With TASK on r2SCAN geometries, we obtain for crystalline InAlP2 (P-4m2) with 3.4×10²⁰ cm⁻³ of Cd impurities at 3.12% In-site occupancy (long-range-ordered alloy, regularly spaced neutral dopants, constrained to the pristine r2SCAN cell, no SO coupling) (remark: not checked against measurements) a free-hole density normalized to the dopant density (p/N_dop) of 1. Calculations on 2H-MoSe2 (space group P63/mmc) with Sb replacing 2.08% of the Se atoms (6.7×10²⁰ cm⁻³) (neutral dopants periodically arranged in the layered bulk, cell fixed to the undoped r2SCAN+rVV10 one, spin-orbit interaction omitted) with r2SCAN on r2SCAN+rVV10 geometries (remark: not checked against measurements) yield a free-hole density normalized to the dopant density (p/N_dop) of 1. With TASK on r2SCAN geometries, we obtain for heavily cadmium-doped GaAlAs2 (P-4m2) with 12.5% gallium-site substitution (1.4×10²¹ cm⁻³) (long-range-ordered alloy, regularly spaced neutral dopants, constrained to the pristine r2SCAN cell, no SO coupling) (remark: not checked against measurements) a free-hole density normalized to the dopant density (p/N_dop) of 1. Calculations on Zn-doped AlP (F-43m, 3.8×10²⁰ cm⁻³, 1.56% of Al sites substituted) (periodic neutral impurities, r2SCAN lattice of the undoped host, spin-orbit coupling neglected) with r2SCAN (remark: not checked against measurements) yield a free-hole density normalized to the dopant density (p/N_dop) of 1. With r2SCAN, we obtain for Ge (Fd-3m) doped with 0.781 at.% substitutional V (3.4×10²⁰ cm⁻³) (periodically repeated neutral dopants, lattice constants fixed at the undoped r2SCAN values, no SOC, L-point conduction band edge) (remark: not checked against measurements) a free-hole density normalized to the dopant density (p/N_dop) of 1. Calculations on Ge (Fd-3m) with Be on 0.781% of the Ge sites (3.4×10²⁰ cm⁻³) (periodic array of neutral dopants, at the undoped r2SCAN lattice, no spin-orbit coupling, conduction band edge taken at L) with TASK on r2SCAN geometries (remark: not checked against measurements) yield a free-hole density normalized to the dopant density (p/N_dop) of 2.